tantalum monocarbide (Fm-3m), one N atom captured by the Ta monovacancy, N next to 5 Ta, host C displaced off the lattice sites, including the vacancy's formation, N taken from N2 gas, removed Ta referred to the pure element
functional: r²SCAN+rVV10 on rescaled r²SCAN geometries
remark: not checked against measurements
solution energy E_sol excluding zero-point energy: 4.59 eV
solution energy including r2SCAN zero-point energy: 4.60 eV

molybdenum mononitride (Pnma), Ni on the Mo site, rich limits set by the pure elements or spontaneous vacancies, ignoring other compounds
functional: r2SCAN
remark: not checked against measurements; the perfect host can distort, which makes this less sure
E_sol(Ni), Mo-rich, μ_Ni = E_bulk(Ni): 1.71 eV
E_sol(Ni), N-rich, μ_Ni = E_bulk(Ni): 0.68 eV

titanium aluminide (P4/mmm), one O atom captured by the Ti monovacancy, O next to 2 Al and 3 Ti, including the vacancy's formation, O taken from H2O with release of H2, removed Ti referred to the pure element
functional: r²SCAN+rVV10 on rescaled r²SCAN geometries
remark: not checked against measurements; run without spin, though r2SCAN would give the crystal moments
solution energy E_sol excluding zero-point energy: 0.35 eV
solution energy including r2SCAN zero-point energy: 0.11 eV

Ru interstitial in a-La2Si2O7, charge +2, Fermi level at mid-gap, mean over cells' lowest sites
functional: HSE06 on r²SCAN geometries
remark: not checked against measurements; a learned potential made the glass
E_sol (ref. free Ru atom): -3.10 eV

vanadium mononitride (P-6m2), Cu on the N site
functional: RPBE on r²SCAN geometries
remark: not checked against measurements
defect formation energy of dissolved Cu, chemical potentials set by bulk Cu and N2: 7.88 eV

Cu interstitial in a-Si2N2O, charge +2, Fermi level at mid-gap, mean over cells' lowest sites
functional: PBEsol on r²SCAN geometries
remark: not checked against measurements; a learned potential made the glass; the guest binds to a flaw of the glass in some cells; the glass settled further in some cells
formation energy in the Cu-rich limit (bulk Cu reference): 3.91 eV
E_sol (ref. free Cu atom): -0.16 eV

organosilicate glass (SiCOH) with CH3/Si = 1/3 (Si30C10O55H30 model), one Ne atom, at one cell's lowest site, centred 3.03 Å from the nearest atom of the undisturbed glass, closest contact Ne to O 3.04 Å
functional: r²SCAN on r²SCAN+rVV10 geometries
remark: not checked against measurements; the glass is a bond-switching model
ΔE_sol (free gas → dissolved state, negative if exothermic): -0.06 eV

diniobium nitride (P-31m), Al on the N site, the lowest of the inequivalent sites, rich limits set by the pure elements or spontaneous vacancies, ignoring other compounds
functional: optB86b-vdW on r²SCAN geometries
remark: not checked against measurements
E_sol(Al), Nb-rich, μ_Al = E_bulk(Al): 3.56 eV
E_sol(Al), N-rich, μ_Al = E_bulk(Al): 6.71 eV

an extra Ru atom in borosilicate glass with four B to 15 Si, charge +3, Fermi level at mid-gap, mean over cells' lowest sites
functional: PBEsol on r²SCAN geometries
remark: not checked against measurements; the glass is a bond-switching model
formation energy in the Ru-rich limit (bulk Ru reference): 11.14 eV
E_sol (ref. free Ru atom): 3.37 eV

TiN (Fm-3m), Fe on Ti's site, rich limits set by the pure elements or spontaneous vacancies, ignoring other compounds
functional: r2SCAN
remark: not checked against measurements
E_sol(Fe), Ti-rich, μ_Fe = E_bulk(Fe): 2.77 eV
E_sol(Fe), N-rich, μ_Fe = E_bulk(Fe): 0.55 eV

copper (Fm-3m), interstitial S atom, most stable site, S next to 6 Cu, S taken from H2S with release of H2
functional: r2SCAN
remark: not checked against measurements
solution energy E_sol excluding zero-point energy: 2.90 eV
zero-point-corrected energy of solution ΔE_sol: 2.83 eV

scandium trialuminide (Pm-3m), interstitial S atom, most stable site, S next to 5 Al, host Al displaced off the lattice sites, S taken from H2S with release of H2
functional: RPBE on rescaled r²SCAN geometries
remark: not checked against measurements
solution energy E_sol excluding zero-point energy: 2.39 eV
solution energy including r2SCAN zero-point energy: 2.30 eV

ditantalum nitride (P-31m), one F atom captured by the N monovacancy, the lowest of the inequivalent N sites, F next to 4 Ta and 2 N, including the vacancy's formation, F taken from F2 gas, removed N referred to the pure element
functional: r2SCAN
remark: not checked against measurements
solution energy E_sol excluding zero-point energy: 2.00 eV
zero-point-corrected energy of solution ΔE_sol: 2.06 eV

WC (P-6m2), O trapped at a vacancy of C, O next to 6 W and 8 C, including the vacancy's formation, O taken from H2O with release of H2, removed C referred to the pure element
functional: r2SCAN
remark: not checked against measurements
solution energy E_sol excluding zero-point energy: 0.37 eV
zero-point-corrected energy of solution ΔE_sol: 0.15 eV

tantalum mononitride (P-6m2), interstitial C atom, most stable site, C takes a site of N and pushes that atom out, C next to 1 N, host N displaced off the lattice sites, C taken from diamond
functional: r2SCAN
remark: not checked against measurements
solution energy E_sol excluding zero-point energy: 5.93 eV

CH2-bridged OSG (SiCOH) with CH2 at 25% of the bridging sites (modeled as Si32C16O48H32), one Ar atom, at one cell's lowest site, centred 2.75 Å from the nearest atom of the undisturbed glass, closest contact Ar to H 2.84 Å
functional: rev-vdW-DF2 on r²SCAN+rVV10 geometries
remark: not checked against measurements; the glass is a bond-switching model
ΔE_sol (free gas → dissolved state, negative if exothermic): -0.25 eV